crystal  symmetry  functional  result
Tl2UPuBr8  P2/m  r²SCAN+U shifted to the HSE06 gap  direct absorption edge (α = 10 μm⁻¹) 4.73 eV
Ba3ZnIrO6  C2/c  r²SCAN shifted to the HSE06 gap  direct absorption edge (α = 10 μm⁻¹) 2.00 eV; direct absorption coefficient at 589 nm 18 per μm
LiCrP2S7  C2  r²SCAN+rVV10 shifted to the HSE06 gap  direct absorption edge (α = 10 μm⁻¹) 3.85 eV
GeTeSe  P1  r²SCAN+rVV10 shifted to the HSE06 gap  direct absorption edge (α = 10 μm⁻¹) 1.91 eV
MgZn6V12O24  P1  r²SCAN+U shifted to the HSE06 gap  direct absorption edge (α = 10 μm⁻¹) 1.94 eV; direct absorption coefficient at 589 nm 17 per μm
Rb2Ce2US6  C2/m  r²SCAN+rVV10 shifted to the HSE06 gap  direct absorption edge (α = 10 μm⁻¹) 5.12 eV
KPbMnBr6  P-31c  r²SCAN+U+rVV10 shifted to the HSE06 gap  direct absorption edge (α = 10 μm⁻¹) 2.67 eV
CsPt(SO4)2  P-1  r²SCAN shifted to the HSE06 gap  direct absorption edge (α = 10 μm⁻¹) 2.07 eV; direct absorption coefficient at 589 nm 17 per μm
BiInTe3  P21/m  r²SCAN shifted to the HSE06 gap + spin-orbit coupling  direct absorption edge (α = 10 μm⁻¹) 1.24 eV
FeV4O12  P1  r²SCAN+U shifted to the HSE06 gap  direct absorption edge (α = 10 μm⁻¹) 4.25 eV
C12H11Cl2HgNO3  P-1  r²SCAN+rVV10 shifted to the HSE06 gap  direct absorption edge (α = 10 μm⁻¹) 4.62 eV
C24H12Cl4O8S8  C2/m  r²SCAN+rVV10 shifted to the HSE06 gap  direct absorption edge (α = 10 μm⁻¹) 1.15 eV; direct absorption coefficient at 589 nm 0.061 per μm